Calculated properties

Formula, Space group, Case, Theory, Remark, Result
amorphous indium-zinc oxide (1:1 In:Zn), -, "Zn atom (bonded to 4 O; to 5 O without the defect; 3.40 Å from the defect) at an O vacancy (charge 0; the missing O was bonded to 3 In; nearest metals In at 2.0 Å, In at 2.3 Å, In at 2.6 Å, Zn at 3.2 Å and Zn at 3.3 Å)", HSE06 on r²SCAN geometries, such values missed their lab check; a learned potential made the glass; it may ionize in a larger cell, C_Q(⁶⁷Zn) 42.3 MHz
α-cristobalite SiO2(101) with a single-silanol density of 4.9 nm⁻², -, "reaction O-InMe2* + H2Se → O-InMe(SeH)* + CH4 (co-reactant's ligand exchange; following O-H* + InMe3 → O-InMe2* + CH4; the grafted In is bonded to one O and one OH of the surface), lateral cell size 1.63 nm²", r²SCAN+rVV10, -, product bond length r(In–Se) for the newly formed bond 2.57 Å; product bond length r(H–O) for the newly formed bond 0.97 Å
amorphous In-Ga oxide (In:Ga = 1:2), -, "Ga atom (bonded to 5 O; to 4 O without the defect; 2.56 Å from the defect) at interstitial H (charge -1; as a hydroxyl; nearest metals Ga at 2.5 Å, Ga at 2.6 Å, In at 2.6 Å, Ga at 2.8 Å and In at 2.8 Å)", r2SCAN, "not checked against measurements; a learned potential made the glass; metals trap two of the electrons, and in HSE06 such forms are almost never as stable as charge +1; includes a lasting rearrangement of the glass; without the cell's charged background, about 0.2 eV higher per unit of positive charge; with the core hole its sign may differ", Ga 1s BE shift (initial state only) vs. mean Ga BE of the defect-free film 0.32 eV; defect-induced initial-state shift in the Ga 1s binding energy of the same atom 0.14 eV
cubic ScAl, "Pm-3m, #221", "vacancy-assisted Sn migration, initial configuration Sn on Sc site plus V(Sc), ground-state pair has Sn shifted to the Al site", PBEsol on r²SCAN geometries, "not checked against measurements; the whole cell distorts, so it may depend on the cell's size; an upper bound; activation energies built on it missed their lab check", "barrier to long-range 3D migration 1.61 eV; highest saddle-point energy for solute jumps, relative to the most stable solute–vacancy pair 1.40 eV"
"normal Si–O bond near the SiO2/SiC interface on the polar faces of the 4H polytype, in interface model 3", -, "0.2 Å into the amorphous SiO2 from interface 1, the Si face, (0001), of 4H-SiC against SiO2, total charge 0, reaction: Si-O + NH3 → Si-NH2 + H-O", r2SCAN, one path at one site in one model; the bonds that change differ from those named; not checked against measurements, "forward reaction barrier 2.06 eV; Ea,rev 1.08 eV; energy of reaction (final minus initial state) 0.98 eV"
amorphous In-Ga oxide (In:Ga = 2:1), -, "In atom (bonded to 5 O and 1 H; to 5 O without the defect; 2.09 Å from the defect) at interstitial H (charge -1; as H on metal; nearest metals Ga at 1.6 Å, In at 2.1 Å, Ga at 3.0 Å, Ga at 3.1 Å and Ga at 3.4 Å)", r2SCAN, "not checked against measurements; a learned potential made the glass; usually not the lowest form at this charge; without the cell's charged background, about 0.2 eV higher per unit of positive charge; with the core hole its sign may differ", In 1s BE shift (initial state only) vs. mean In BE of the defect-free film -0.20 eV; defect-induced initial-state shift in the In 1s binding energy of the same atom 0.03 eV
V2AlC, P63/mmc, "MAX-phase structure, in tension along [0001], other stresses relaxed", r2SCAN, -, tensile Cauchy stress σ at a strain of 15% 32.3 GPa; tensile Cauchy stress σ at a strain of 17.5% 34.1 GPa; tensile Cauchy stress σ at a strain of 20% 34.6 GPa; tensile Cauchy stress σ at a strain of 22.5% 34.0 GPa; tensile Cauchy stress σ at a strain of 25% 32.6 GPa
"initially bare wurtzite ZnO(10-10), then modified (O replaced by 2 F: 0.7 per nm²)", -, "recoil ejection of ZnF from the surface, kick along the outward normal to the group ZnF as a whole with ligands that it shared with its neighbours, which has 2 Zn-O, 1 Zn-F and 1 F-Zn bonds to the surface and whose Zn lies 1.36 Å below the highest atom, 1.34 nm² cell at 0 K, one trajectory after a recoil of 8.314 eV", r²SCAN molecular dynamics, -, maximum slab-atom displacement d_max as the ZnF clears the surface 0.82 Å
cubic boron arsenide, "F-43m, #216", "Mn incorporated on the B sublattice (Mn_B), μ_tot(q = 0) = 4 μB, μ_tot(q = -1) = 5 μB", HISS, "from an extrapolated curve; such barriers missed their lab check, and real ones can be far lower", classical hole capture barrier at charge -1 from the configuration coordinate diagram 0.45 eV
SiO2 on the polar faces of GaN, -, N atom (bonded to 4 Ga at 1.89 to 2.01 Å; 2.8 Å from the defect's centre; 1.4 Å into the GaN from the interface at the Ga face (0001) of GaN) at an O vacancy with added F (charge 0; spin moment 1 μB; 1.0 Å into the amorphous SiO2 from the interface at the Ga face (0001) of GaN) in a stack, PBEsol ΔSCF on HSE06 geometries, atoms' shifts narrowly missed their lab check; one small model of the interface, "N 1s core-level shift in the initial-state approximation, relative to the average for atoms inside the GaN in the absence of the defect -0.20 eV; N 1s final-state shift vs. the average peak position in the interior of the pristine GaN 0.00 eV"
amorphous indium-gallium oxide (1:1 In:Ga), -, "In atom (bonded to 5 O at 2.12 to 2.26 Å), undefected host, quenched structure no. 5", HSE06 on r²SCAN geometries, "such values missed their lab check, which had only other elements; a learned potential made the glass; the sign means little, as η is near 1", QCC C_Q for In-115 -262 MHz
amorphous In-Zn oxide (In:Zn = 2:1), -, "Zn atom (bonded to 4 O; 2.47 Å from the defect) at interstitial H (charge -1; as a hydroxyl; nearest metals Zn at 2.5 Å, In at 2.6 Å, In at 2.6 Å, Zn at 2.7 Å and In at 2.9 Å)", r2SCAN, "not checked against measurements; a learned potential made the glass; it may ionize in a larger cell; metals trap two of the electrons, and in HSE06 such forms are almost never as stable as charge +1; includes a lasting rearrangement of the glass; without the cell's charged background, about 0.2 eV higher per unit of positive charge; with the core hole its sign may differ", Zn 1s BE shift (initial state only) vs. mean Zn BE of the defect-free film 0.24 eV; defect-induced initial-state shift in the Zn 1s binding energy of the same atom 0.31 eV
W(NtBu)2(NMe2)2 adsorbed on bare Pd(111), -, "coverage 0.61 per nm², intact", vdW-DF2, the same calculation in r2SCAN+rVV10 missed its lab check; may include a relaxation of the slab itself, "electronic adsorption energy ΔE_ads, exothermic negative -1.52 eV"
O interstitial near the amorphous Al2O3/amorphous In3GaZn2O8 interface, -, "a-In3GaZn2O8, 7.3 Å from interface 2, neighbours 1 In + 1 O + 1 Zn at q = +2, 2 In + 2 Zn at q = -2", HSE06, one site in one model; the glass itself may hold the carrier; this method missed its lab check, Fermi level above the amorphous In3GaZn2O8 VBM at which charge states 0 and -2 have equal formation energy 1.74 eV; CTL (0/-2) depth below the a-In3GaZn2O8 CBM 0.53 eV; Fermi level above the amorphous Al2O3 VBM at which charge states 0 and -2 have equal formation energy 2.20 eV; CTL (0/-2) depth below the a-Al2O3 CBM 3.24 eV
cubic BN (F-43m) with C on 1.56% of the B sites (1.3×10²¹ cm⁻³), -, "periodic array of neutral dopants, at the undoped r2SCAN lattice, site symmetry 3m, no spin-orbit coupling", TASK on r²SCAN geometries, not checked against measurements, calculated bandgap of the undoped material 5.445 eV
WO3, P21/c, interstitial N, DD-RSH-CAM, this charge state isn't settled, "shortest N–O bond length, q = +5 1.19 Å"
Σ11 (113)[1-10] symmetric tilt grain boundary in fcc Ir, -, "tension ⊥ GB, T = 0 K, fixed lateral cell, 22-site bicrystal, min. width 2.7 Å, GB–GB distance 13 Å, E_cut 450 eV, ε vs. clean bicrystal length, tension > 0", PBEsol, not fully relaxed, normal traction at 15% strain 27.9 GPa; normal traction at 21% strain 24.7 GPa
"In-Ga-Zn oxide (amorphous, 2:1:3 metal atomic ratio)", -, "O atom (bonded to 1 In and 3 Zn; 3.43 Å from the defect) at an O vacancy holding one H (charge +1; as H on metal; the missing O was bonded to 3 In and 1 Zn; nearest metals In at 2.0 Å, Zn at 2.3 Å, In at 2.4 Å, In at 2.5 Å and Zn at 2.8 Å)", r2SCAN, such values missed their lab check; a learned potential made the glass, nuclear quadrupole coupling constant C_Q of ¹⁷O 2.62 MHz; electric field gradient asymmetry parameter 0.61
an O vacancy in amorphous In-Ga-Zn oxide (In:Ga:Zn = 1:1:2), -, "162-atom sample no. 6, Fermi level at the conduction band minimum, against ½O2", HISS, a learned potential made the glass; not checked against measurements, formation energy at the most stable site in charge state +2 3.37 eV
C, Fd-3m, "Be on C's site next to a vacancy of C, charge +1, spin 1/2, about Cs symmetry, nucleus: C with 4 C at 1.52 to 1.56 Å, 3.99 Å from the atom with the most spin, mean of 4 alike", DD-PBE0 on HSE06 geometries, may not be the lowest state of this charge, A_iso(¹³C) 12.1 MHz; b(¹³C) (where A∥ = a + 2b) 1.89 MHz; spin density integrated over the atom's Voronoi cell 0.015 electrons
amorphous In-Zn oxide (In:Zn = 5:1), -, "In atom (bonded to 5 O; to 6 O without the defect; 2.50 Å from the defect) at an O vacancy holding two H (charge +2; as one H on metal and a hydroxyl; the missing O was bonded to 2 In and 1 Zn; nearest metals Zn at 1.9 Å, In at 2.3 Å, In at 2.5 Å, Zn at 2.7 Å and In at 3.4 Å)", r2SCAN, "not checked against measurements; a learned potential made the glass; without the cell's charged background, about 0.2 eV higher per unit of positive charge; with the core hole its sign may differ", In 1s BE shift (initial state only) vs. mean In BE of the defect-free film -0.07 eV; defect-induced initial-state shift in the In 1s binding energy of the same atom 0.40 eV
α-aluminum oxide, -, "Mg–Zn defect pair (Mg_Al–Zn_Al), charge 0, spin 1, about C1 symmetry, nucleus: O with 2 Al at 1.84 to 1.93 Å, 1 Mg at 1.99 Å and 1 Zn at 2.24 Å, with the most spin", r²SCAN on HSE06 geometries, -, eQV_zz/h at the ¹⁷O nucleus -9.90 MHz; spin density integrated over the atom's Voronoi cell 0.539 electrons
aqueous [GeOCl(OH)]²⁻, -, "trigonal pyramidal, singlet", B3LYP-D4/C-PCM with no outer waters, -, highest harmonic vibrational frequency 3776 cm^-1
the reaction N2O* → N2* + O* on Ru(0001) precovered with 2.9 CH2CHCH2 per nm², -, 1.02 nm² cell, rev-vdW-DF2, this method missed its lab check on clean surfaces' barriers; the clean surface's value is doubtful, "transition-state destabilization relative to the clean surface, both energies referenced to the gas (positive = less stable) -0.20 eV"